Within r2SCAN+rVV10, cesium potassium strontium chloride (Cs₂KSr₂Cl₇) (space group No. 139) is found to have a distance to the next valence band of 0.00 eV.
yttrium scandium telluride (Y₂ScTe₂) (space group No. 127) was studied in r2SCAN+rVV10, where its resistivity times mean free path along worst axis equals 59.1 ×10⁻¹⁶ Ω m².
Within r2SCAN shifted to the HSE06 gap, sodium silver fluoride (NaAg₂F₃) (space group No. 59) is found to have a calculated onset above band gap of 1.27 eV, an onset of direct absorption at 10 per μm of 4.13 eV, a direct absorption at 589 nm of 0.00 per μm and an efficiency of an ideal solar cell 0.5 μm thick by direct absorption of 1.4 %.
intermetallic Zr₂Cu₂Ag (space group No. 127) was studied in DFT-r2SCAN, where its plasma frequency equals 3.29 eV, its rms Fermi velocity equals 2.77 ×10⁵ m/s, its resistivity times mean free path equals 13.2 ×10⁻¹⁶ Ω m², its lowest plasma frequency equals 2.75 eV, its highest plasma frequency equals 4.15 eV and its resistivity times mean free path along best axis equals 8.45 ×10⁻¹⁶ Ω m².
Within DFT-r2SCAN, intermetallic Nb₅VMo₆ (space group No. 71) is found to have a mean Bader charge (Nb) of 0.56 e, a mean Bader charge (V) of 0.68 e and a mean Bader charge (Mo) of -0.58 e.
Within DFT-r2SCAN, intermetallic ZrNi₂ZnAl₄ (space group No. 139) is found to have a nearest neighbours (Ni–Al) of 2.39 Å and a nearest neighbours (Zr–Zn) of 2.82 Å.
Within DFT-r2SCAN, TiMn2P12 (space group C2/c) is found to have a mean Bader basin volume (Ti) of 10.0 Å³, a mean Bader basin volume (Mn) of 9.7 Å³ and a mean Bader basin volume (P) of 16.2 Å³.
Within DFT-r2SCAN, intermetallic V₄WRh (space group No. 12) is found to have a nearest neighbours (V–V) of 2.57 Å, a nearest neighbours (V–W) of 2.61 Å and a nearest neighbours (V–Rh) of 2.62 Å.
Na3Pr2NdSe6 (space group C2/m) was studied in r2SCAN+rVV10, where its electron mass (along b) equals 0.44 m_e, its electron mass (along a) equals 0.45 m_e and its electron mass (normal to the ab plane) equals 0.60 m_e.
barium strontium titanium oxide (Ba₃SrTi₄O₁₂) (space group No. 107) was studied in DFT-r2SCAN, where its electrons per atom (filled shells, Ba 5p) equals 5.9, its band centre from the valence band top (filled shells, Ba 5p) equals -10.21 eV, its electrons per atom (filled shells, Ti 3d) equals 2.0, its band centre from the valence band top (filled shells, Ti 3d) equals -3.13 eV, its electrons per atom (filled shells, O 2p) equals 5.1 and its band centre from the valence band top (filled shells, O 2p) equals -2.20 eV.
Within DFT-r2SCAN, holmium nickel carbide (HoNiC₂) (space group No. 38) is found to have a resistivity times mean free path along worst axis of 60.9 ×10⁻¹⁶ Ω m².
Within DFT-HSE06, rubidium potassium europium iodide (Rb₂KEuI₆) (space group No. 12) is found to have a calculated least direct gap of 0.76 eV.
Within DFT-r2SCAN, EuRhIn2 (space group Cmcm) is found to have an electrons per atom (filled shells, In 5s) of 1.0, a band centre from the Fermi level (filled shells, In 5s) of -5.93 eV, an electrons per atom (filled shells, In 5p) of 1.9 and a band centre from the Fermi level (filled shells, In 5p) of -2.70 eV.
Lu₂Si₂O₇ (space group No. 14) was studied in DFT-r2SCAN, where its mean Bader charge (Lu) equals 2.27 e, its mean Bader charge (Si) equals 3.33 e and its mean Bader charge (O) equals -1.60 e.
Within DFT-r2SCAN, intermetallic SrCaAuZn (space group No. 38) is found to have an elastic constant (C11) of 62.3 GPa, an elastic constant (C12) of 30.9 GPa, an elastic constant (C13) of 26.5 GPa, an elastic constant (C22) of 49.0 GPa, an elastic constant (C23) of 28.1 GPa and an elastic constant (C33) of 46.7 GPa.
Within DFT-HSE06, potassium americium oxide (K₂Am₃O₆) (space group No. 12) is found to have a calculated band gap of 0.1 eV.